Computed values

Crystal & Symmetry & Case & Method & Remark & Result \\
\hline
Pb2Sn2HgS5 & Cm & ε_biax = +0.5% in the (001) plane & r2SCAN & - & electron effective mass 0.32 electron masses \\
Ca4TiSiO8 & Cmmm & - & HSE06 & - & density 3.787 g/cm³; mean distance to the nearest neighbour 1.961 Å; lattice constant a 5.194 Å; lattice constant b 11.85 Å; lattice constant c 5.190 Å; mean distance from the Ti site to its 6 nearest neighbours 1.925 Å \\
PbCdSe2 & P3m1 & - & PBEsol & - & computed smallest direct gap 1.523 eV \\
Sn3ZrSSe7 & Cm & - & r2SCANh & - & computed smallest direct gap 1.189 eV \\
Ta2VO6 & P42/mnm & - & HSE06 & not the ground state & computed band gap 1.48 eV \\
wolframite-type gallium tantalate & - & ε_biax = +2% in the (001) plane & PBEsol & - & energy relative to the unstrained cell 9.028 meV/atom; mean in-plane stress, positive in tension 6.585 GPa \\
Mg6Ag2Ga & P-3m1 & - & PBEsol & - & volume 19.2 Å³ per atom \\
In3GaN3Sb & P3m1 & - & LDA & - & density of states within about 0.2 eV of the Fermi level 0.204 states/eV per atom \\
NiAuZn10 & Imm2 & - & r2SCAN & - & density 9.119 g/cm³; mean distance to the nearest neighbour 2.591 Å; lattice constant a 8.216 Å; lattice constant b 8.575 Å; lattice constant c 4.702 Å; mean distance from the Au site to its 12 nearest neighbours 2.738 Å \\
Ca3Sc3Sn2TaO14 & P321 & - & r2SCAN & - & hole mass (harmonic mean over directions) 1.774 m_e \\
K2SrPbSn2O7 & P3 & - & r2SCAN & - & median energy of the optical transitions 7.614 eV \\
HfVSn2S8 & P3m1 & (10-10)-layered antiferromagnetic order & rVV10 & - & volume 22.1 Å³ per atom \\
C12H4At4Se2S4 & P-1 & - & MS1 & - & density of states within about 0.4 eV of the Fermi level 0.228 states/eV per atom \\
Co2NiCu3 & P3m1 & - & MACE-MPA-0 (machine-learned potential) & - & elastic constant C44 47.30 GPa; Poisson's ratio (Hill average) 0.330; longitudinal speed of sound in a polycrystal 5.193 km/s; transverse speed of sound in a polycrystal 2.618 km/s; elastic Debye temperature 387.9 K \\
TlSe-type InGaSe2 & I4/mcm & +2.4% biaxial strain in the (001) plane & HSEsol+SOC & doubtful: the gap is so narrow that the bands may be crossed or inverted & computed smallest direct gap 0.210 eV \\
WTi3S7Te & Pm & - & HSE06 & - & computed band gap 0.00 eV \\